crystal & space group & case & experiment & functional & result \\
\hline
Nb$_3$MoBS$_4$ & I4/mcm, tetragonal & - & - & r2SCAN & net magnetic moment 0.0 μB per atom \\
TlCuZn$_{10}$S$_{12}$ & Cm, monoclinic & - & - & r2SCANh & volume 20 Å³ per atom \\
MnCd$_5$In & P1, triclinic & - & - & r2SCAN & density 8.22 g/cm³; energy above competing phases 62 meV/atom; cohesive energy 1.52 eV/atom; states at Fermi level 0.37 per eV per atom \\
Ag2HfI2Cl4 & P2/c & carriers: holes & - & HSE06 with spin-orbit coupling where it matters, averaged at 300 K & mean hole mass in HSE06 1.15 mₑ \\
W$_6$B$_4$N$_{13}$ & P$\bar{6}$, hexagonal & - & - & r2SCAN & formation energy -0.6 eV per atom \\
Zn$_3$BeO$_4$ & I$\bar{4}$2m, tetragonal & - & - & DD-RSH-CAM with spin-orbit coupling & computed excess of the least direct gap over the band gap by DD-RSH-CAM 0.00 eV \\
MgSe & Cmcm, orthorhombic & - & MgSe (phase not stated): formation enthalpy -65.2 kcal/mol (298 K) & r2SCAN & formation energy -1.4 eV per atom \\
Zr$_{32}$Au$_{14}$C$_{16}$PS & Amm2, orthorhombic & - & - & r2SCAN & volume 17 Å³ per atom \\